Q: What does G0W0@ωB97X-D3(BJ)//ωB97X-D3(BJ) give for gaseous IrCp(py) (name: (cyclopentadienyl)(pyridine)iridium) (remark: not checked against measurements)?
A: The IE of occupied level 7, numbered from the top with degenerate levels merged is 11.0 eV, the IE of occupied level 8, numbered from the top with degenerate levels merged is 12.1 eV, the IE of occupied level 9, numbered from the top with degenerate levels merged is 13.3 eV, the IE of occupied level 10, numbered from the top with degenerate levels merged is 13.8 eV, the IE of occupied level 11, numbered from the top with degenerate levels merged is 14.3 eV and the IE of occupied level 12, numbered from the top with degenerate levels merged is 14.4 eV.

Q: What does G0W0@ωB97X-D3(BJ)//ωB97X-D3(BJ) give for gaseous IrH2 (name: iridium dihydride) (remark: not checked against measurements)?
A: The IE of occupied level 7, numbered from the top with degenerate levels merged is 12.7 eV.

Q: What does G0W0@ωB97X-D3(BJ)//ωB97X-D3(BJ) give for gaseous HfCpCl2 (name: dichloro(cyclopentadienyl)hafnium) (remark: not checked against measurements)?
A: The IE of occupied level 7, numbered from the top with degenerate levels merged is 13.9 eV, the IE of occupied level 8, numbered from the top with degenerate levels merged is 14.3 eV, the IE of occupied level 9, numbered from the top with degenerate levels merged is 14.5 eV, the IE of occupied level 10, numbered from the top with degenerate levels merged is 18.3 eV, the IE of occupied level 11, numbered from the top with degenerate levels merged is 18.7 eV and the IE of occupied level 12, numbered from the top with degenerate levels merged is 23.3 eV.

Task: estimate the G0W0@ωB97X-D3(BJ)//ωB97X-D3(BJ) result for gaseous AlMe(iBu) (name: isobutyl(methyl)aluminium) (remark: not checked against measurements).
Answer: IE of occupied level 7, numbered from the top with degenerate levels merged 12.2 eV, IE of occupied level 8, numbered from the top with degenerate levels merged 12.4 eV, IE of occupied level 9, numbered from the top with degenerate levels merged 12.8 eV, IE of occupied level 10, numbered from the top with degenerate levels merged 13.0 eV, IE of occupied level 11, numbered from the top with degenerate levels merged 13.7 eV and IE of occupied level 12, numbered from the top with degenerate levels merged 14.9 eV

Q: What does G0W0@ωB97X-D3(BJ)//ωB97X-D3(BJ) give for gaseous Pt(CO)2(PMe3) (name: dicarbonyl(trimethylphosphine)platinum) (remark: not checked against measurements)?
A: The IE of occupied level 7, numbered from the top with degenerate levels merged is 12.4 eV, the IE of occupied level 8, numbered from the top with degenerate levels merged is 14.2 eV, the IE of occupied level 9, numbered from the top with degenerate levels merged is 14.6 eV, the IE of occupied level 10, numbered from the top with degenerate levels merged is 15.1 eV, the IE of occupied level 11, numbered from the top with degenerate levels merged is 15.2 eV and the IE of occupied level 12, numbered from the top with degenerate levels merged is 15.3 eV.

Task: estimate the G0W0@ωB97X-D3(BJ)//ωB97X-D3(BJ) result for gaseous Si(SH)4 (name: tetrakis(sulfanyl)silane).
Answer: IE of occupied level 7, numbered from the top with degenerate levels merged 15.0 eV and IE of occupied level 8, numbered from the top with degenerate levels merged 16.9 eV

Q: What does G0W0@ωB97X-D3(BJ)//ωB97X-D3(BJ) give for gaseous WO2Cl (name: chlorodioxotungsten) (remark: not checked against measurements)?
A: The IE of occupied level 7, numbered from the top with degenerate levels merged is 13.7 eV, the IE of occupied level 8, numbered from the top with degenerate levels merged is 13.8 eV, the IE of occupied level 9, numbered from the top with degenerate levels merged is 14.0 eV, the IE of occupied level 10, numbered from the top with degenerate levels merged is 14.6 eV, the IE of occupied level 11, numbered from the top with degenerate levels merged is 14.7 eV and the IE of occupied level 12, numbered from the top with degenerate levels merged is 15.2 eV.

Task: estimate the G0W0@ωB97X-D3(BJ)//ωB97X-D3(BJ) result for gaseous Zn(NCO) (name: (isocyanato)zinc) (remark: not checked against measurements).
Answer: IE of occupied level 7, numbered from the top with degenerate levels merged 15.3 eV, IE of occupied level 8, numbered from the top with degenerate levels merged 15.5 eV, IE of occupied level 9, numbered from the top with degenerate levels merged 16.8 eV, IE of occupied level 10, numbered from the top with degenerate levels merged 18.2 eV, IE of occupied level 11, numbered from the top with degenerate levels merged 18.8 eV and IE of occupied level 12, numbered from the top with degenerate levels merged 27.9 eV

Task: estimate the G0W0@ωB97X-D3(BJ)//ωB97X-D3(BJ) result for gaseous TaCl4(NHMe) (name: tetrachloro(methylamido)tantalum) (remark: not checked against measurements).
Answer: IE of occupied level 7, numbered from the top with degenerate levels merged 13.1 eV, IE of occupied level 8, numbered from the top with degenerate levels merged 13.5 eV, IE of occupied level 9, numbered from the top with degenerate levels merged 13.5 eV, IE of occupied level 10, numbered from the top with degenerate levels merged 13.7 eV, IE of occupied level 11, numbered from the top with degenerate levels merged 14.0 eV and IE of occupied level 12, numbered from the top with degenerate levels merged 14.4 eV

Q: What does G0W0@ωB97X-D3(BJ)//ωB97X-D3(BJ) give for gaseous RhCp(C2Me2)(CO) (name: (2-butyne)(carbonyl)(cyclopentadienyl)rhodium) (remark: not checked against measurements)?
A: The IE of occupied level 7, numbered from the top with degenerate levels merged is 10.7 eV, the IE of occupied level 8, numbered from the top with degenerate levels merged is 10.8 eV, the IE of occupied level 9, numbered from the top with degenerate levels merged is 13.1 eV, the IE of occupied level 10, numbered from the top with degenerate levels merged is 13.6 eV, the IE of occupied level 11, numbered from the top with degenerate levels merged is 14.0 eV and the IE of occupied level 12, numbered from the top with degenerate levels merged is 14.5 eV.

Q: What does G0W0@ωB97X-D3(BJ)//ωB97X-D3(BJ) give for gaseous MoCp2Br2 (name: dibromobis(cyclopentadienyl)molybdenum) (remark: not checked against measurements)?
A: The IE of occupied level 7, numbered from the top with degenerate levels merged is 10.1 eV, the IE of occupied level 8, numbered from the top with degenerate levels merged is 10.3 eV, the IE of occupied level 9, numbered from the top with degenerate levels merged is 10.7 eV, the IE of occupied level 10, numbered from the top with degenerate levels merged is 10.8 eV, the IE of occupied level 11, numbered from the top with degenerate levels merged is 13.3 eV and the IE of occupied level 12, numbered from the top with degenerate levels merged is 13.9 eV.

Task: estimate the G0W0@ωB97X-D3(BJ)//ωB97X-D3(BJ) result for gaseous BFI2 (name: fluorodiiodoborane).
Answer: IE of occupied level 7, numbered from the top with degenerate levels merged 17.2 eV and IE of occupied level 8, numbered from the top with degenerate levels merged 19.7 eV

Task: estimate the G0W0@ωB97X-D3(BJ)//ωB97X-D3(BJ) result for gaseous SiF3(NMe2) (name: (dimethylamino)trifluorosilane).
Answer: IE of occupied level 7, numbered from the top with degenerate levels merged 16.2 eV, IE of occupied level 8, numbered from the top with degenerate levels merged 16.4 eV, IE of occupied level 9, numbered from the top with degenerate levels merged 16.5 eV, IE of occupied level 10, numbered from the top with degenerate levels merged 16.5 eV, IE of occupied level 11, numbered from the top with degenerate levels merged 17.8 eV and IE of occupied level 12, numbered from the top with degenerate levels merged 18.1 eV

Q: What does G0W0@ωB97X-D3(BJ)//ωB97X-D3(BJ) give for gaseous Nb(O)H(OiPr)2 (name: hydridodiisopropoxooxoniobium) (remark: not checked against measurements)?
A: The IE of occupied level 7, numbered from the top with degenerate levels merged is 12.5 eV, the IE of occupied level 8, numbered from the top with degenerate levels merged is 13.1 eV, the IE of occupied level 9, numbered from the top with degenerate levels merged is 13.3 eV, the IE of occupied level 10, numbered from the top with degenerate levels merged is 13.3 eV, the IE of occupied level 11, numbered from the top with degenerate levels merged is 14.0 eV and the IE of occupied level 12, numbered from the top with degenerate levels merged is 14.1 eV.

Q: What does G0W0@ωB97X-D3(BJ)//ωB97X-D3(BJ) give for gaseous AlCl(NEtMe) (name: chloro(ethylmethylamido)aluminium) (remark: not checked against measurements)?
A: The IE of occupied level 7, numbered from the top with degenerate levels merged is 12.8 eV, the IE of occupied level 8, numbered from the top with degenerate levels merged is 13.0 eV, the IE of occupied level 9, numbered from the top with degenerate levels merged is 13.6 eV, the IE of occupied level 10, numbered from the top with degenerate levels merged is 13.7 eV, the IE of occupied level 11, numbered from the top with degenerate levels merged is 13.8 eV and the IE of occupied level 12, numbered from the top with degenerate levels merged is 13.9 eV.

Task: estimate the G0W0@ωB97X-D3(BJ)//ωB97X-D3(BJ) result for gaseous TiCl3(NC4H8) (name: trichloro(pyrrolidino)titanium) (remark: not checked against measurements).
Answer: IE of occupied level 7, numbered from the top with degenerate levels merged 12.6 eV, IE of occupied level 8, numbered from the top with degenerate levels merged 12.7 eV, IE of occupied level 9, numbered from the top with degenerate levels merged 13.1 eV, IE of occupied level 10, numbered from the top with degenerate levels merged 13.2 eV, IE of occupied level 11, numbered from the top with degenerate levels merged 14.2 eV and IE of occupied level 12, numbered from the top with degenerate levels merged 14.8 eV